Calculated properties

Crystal	Space group	System	Functional	Density of states within about 0.4 eV of the Fermi level [states/eV per atom]
CaIrP	No. 198	gold-for-iridium substitution, 1 in every 8 substituted	r2SCAN+rVV10	0.285